Simulation summary

- trigonal GaAl<sub>2</sub>PAs<sub>2</sub> [#156]: PBE calculated band gap 1.12 eV
- Sn2HfGeSi2N8 [Pm], -0.8% biaxial strain in the (001) plane: r2SCAN calculated band gap 2.06 eV
- orthorhombic CaCuOTe [#47]: PBE+U density of states within about 0.2 eV of the Fermi level 0.475 states/eV per atom, mean Fermi velocity 3.789 10⁵ m/s
- WPt3Si4 [Pm]: PET-OMAD-S (machine-learned potential) energy of formation -0.56 eV/atom
- rhombohedral ScAlN<sub>2</sub> [#166], +1% [11-20] uniaxial strain: r2SCAN lattice constant a 3.038 Å, lattice constant c 14.73 Å, density 4.202 g/cm³, mean distance to the nearest neighbour 2.101 Å, shortest distance from N to its first shell of neighbours 2.070 Å, longest distance from N to its first shell of neighbours 2.207 Å
- trigonal TiHfNbN<sub>3</sub> [#156]: BLYP calculated band gap 0.00 eV
- monoclinic SnPtSe<sub>4</sub> [#12]: r2SCAN+D3(BJ)-ATM density of states within about 0.2 eV of the Fermi level 0.077 states/eV per atom
- orthorhombic PbSi<sub>2</sub>CGe<sub>2</sub> [#44], cell parameters taken from SnSi<sub>2</sub>CGe<sub>2</sub>: LDA density of states within about 0.2 eV of the Fermi level 0.030 states/eV per atom
- Mo4S6SeTe [Pm], at 8 GPa: GLLB-SC (remark: doubtful: the gap is so narrow that the bands may be inverted) mean electron mass 0.62 m_e
- monoclinic SiGe [#8]: PBE calculated band gap 0.51 eV; vs expt.: Si0.5Ge0.5 (alloy, amorphous): optical gap 1.43 eV (film, hydrogenated a-Si,Ge:H, about 50 at.% Ge, magnetron sputtered, Tauc plot)
- rhombohedral BaAl<sub>2</sub>ZrO<sub>6</sub> [#155]: LDA calculated smallest direct gap 3.086 eV
- tetragonal Ba<sub>2</sub>GaTaO<sub>6</sub> [#123], (100) in-plane biaxial strain of +1.2%: PBEsol lattice constant c 8.250 Å, density 7.747 g/cm³, mean distance to the nearest neighbour 2.138 Å, shortest distance from Ga to its first shell of neighbours 1.990 Å, strain normal to the (100) plane -0.710 %